Al2O3 on As-terminated In0.5Ga0.5As(001), As atom (bonded to 1 H at 1.53 Å, 2 Ga at 2.49 to 2.50 Å and 1 In at 2.66 Å; bonded to the added H; 9.7 Å into the In0.5Ga0.5As from the other interface) at interstitial H (charge +1; 9.0 Å into the In0.5Ga0.5As from the interface) in a stack
functional: r²SCAN ΔSCF on HSE06 geometries
remark: atoms' shifts narrowly missed their lab check; one small model of the interface; the alloy is an ordered stand-in
As 3d XPS chemical shift relative to the average binding energy inside defect-free In₀.₅Ga₀.₅As: 0.88 eV

c-boron arsenide, Be replacing B paired with Si replacing As (Be_{B}–Si_{As}), charge 0, atom: As with 3 B at 2.05 to 2.09 Å and 1 Be at 2.11 Å, 2.1 Å from the defect
functional: r²SCAN ΔSCF
remark: such values missed their lab check; one k-point can split like atoms by about 0.3 eV
As 3d core-level shift relative to the perfect crystal: -0.66 eV
initial-state term of ΔE_B(As 3d) (defective minus perfect crystal): -0.64 eV
ΔE_B(As 3d) due to final-state effects (vs. the pristine host): -0.02 eV

diamond-cubic germanium, As on a lattice site paired with In on a lattice site (As_{Ge}–In_{Ge}), at the measured lattice, charge 0, atom: As with 3 Ge at 2.46 Å and 1 In at 2.62 Å, part of the defect
functional: HSE06 ΔSCF on r²SCAN geometries
remark: such values missed their lab check; one k-point can split like atoms by about 0.3 eV
As 3d BE shift referenced to the arsenic-on-germanium defect with charge +1: -0.57 eV